We ran HSE06 on Zr3GaO(100) in Cmcm, orthorhombic (5.2 Å thin film) and found that its calculated band gap is 0.00 eV.
When a (001) slab of gallium niobate (GaNbO4) in P2/c, monoclinic (12.4 Å thin film) is calculated with HSE06, the calculated band gap is 4.29 eV.
We ran HSE06 on BaEr2NiO5(100) in Immm, orthorhombic (3.7 Å thin film) and found that its calculated band gap is 3.34 eV.
When Co4NiAl5 in P4/mmm, tetragonal is calculated with HISS, the calculated band gap is 0.00 eV.
When Cd2CuP2O8(001) in P-1, triclinic (6.5 Å thin film) is calculated with HSE06, the calculated band gap is 3.90 eV.
We ran BLYP on YAsO(100) in Imm2, orthorhombic (3.9 Å thin film) and found that its calculated band gap is 0.45 eV.
When FeCu3Sb4Te4 in Pm is calculated with HISS (remark: not the ground state; doubtful), the calculated band gap is 0.52 eV.
When the (10-10) surface of PtAgBi2 in P-3m1 (11.5 Å film) is calculated with r²SCAN, the calculated band gap is 0.00 eV.
We ran HSE06 on Ru3Co3Ni2 in Pmm2, orthorhombic and found that its calculated band gap is 0.00 eV.
When MnFeCo3Ni3 in C2/m is calculated with HSE06, the calculated band gap is 0.00 eV.
We ran PBE0 on CsKSe in P4/nmm, tetragonal and found that its calculated band gap is 3.58 eV.
We ran HSE06 on Hf4TiC2N3 in Immm and found that its calculated band gap is 0.00 eV.
We ran GGA-PBEsol on MgTaRu2(110) in Fm-3m, cubic (6.6 Å thin film) and found that its calculated band gap is 0.00 eV.
We ran HSE06 on Co2PdAl3(110) in P4/mmm, tetragonal (4.0 Å thin film) and found that its calculated band gap is 0.00 eV.
We ran BEEF-vdW on Hf2Pt3Ni3 in Pmmm, orthorhombic and found that its calculated band gap is 0.00 eV.
We ran GGA-PBEsol on a slab model of the (11-20) surface of La2Al2Se (roughly 9 angstroms thick, using the ordered phase's crystallographic axes) and found that its calculated band gap is 0.00 eV.